Formula & Space group & Method & Result & lab value \\
\hline
alpha-quartz silicon dioxide & #154 & r2SCAN & ion-clamped dielectric constant 2.38; minimum optical vibrational frequency 129 cm⁻¹; frequency of the highest optical mode at the Γ point (LO–TO splitting included) 1243 cm⁻¹; polar coupling factor 1/ε(∞) − 1/ε(0) 0.196 & electronic permittivity = 2.4 (α-quartz) \\
Zr(SCN)2S & P-1 & r2SCAN & ion-clamped dielectric constant 4.65; lowest zone-centre optical mode frequency 34 cm⁻¹; frequency of the highest optical mode at the Γ point (LO–TO splitting included) 2149 cm⁻¹; combined spectral width of the hyperbolic regions 448 cm⁻¹; lowest IR-active phonon frequency 34 cm⁻¹ & - \\
ZrCl4 & Fdd2 & r2SCAN & ion-clamped dielectric constant 3.52 & - \\
eulytite (bismuth orthosilicate) & - & r2SCAN & ion-clamped dielectric constant 3.93; lowest zone-centre optical mode frequency 54 cm⁻¹; frequency of the highest optical mode at the Γ point (LO–TO splitting included) 994 cm⁻¹ & - \\
CsNbB2O6 & #31 & r2SCAN & ion-clamped dielectric constant 3.29 & - \\
TiSnO4 & #65 & r2SCAN & ion-clamped dielectric constant 5.30; lowest zone-centre optical mode frequency -100 cm⁻¹; frequency of the highest optical mode at the Γ point (LO–TO splitting included) 784 cm⁻¹ & - \\
sodium calcium orthosilicate & #82 & r2SCAN & ion-clamped dielectric constant 2.52; lowest zone-centre optical mode frequency 147 cm⁻¹; frequency of the highest optical mode at the Γ point (LO–TO splitting included) 947 cm⁻¹ & - \\
K2TeSe2 & #36 & r2SCAN & ion-clamped dielectric constant 6.98; lowest zone-centre optical mode frequency 54 cm⁻¹; frequency of the highest optical mode at the Γ point (LO–TO splitting included) 218 cm⁻¹ & - \\
RbSbTe2 & R-3m & r2SCAN & ion-clamped dielectric constant 11.50 & - \\
magnesium carbodiimide & #194 & HSE06 & ion-clamped dielectric constant 3.19; lowest zone-centre optical mode frequency 47 cm⁻¹; frequency of the highest optical mode at the Γ point (LO–TO splitting included) 2322 cm⁻¹ & - \\
Ti2O3(CNO)2 & #2 & r2SCAN & ion-clamped dielectric constant 4.76 & - \\
KLiPdSb2 & Cmcm & r2SCAN & ion-clamped dielectric constant 22.06 & - \\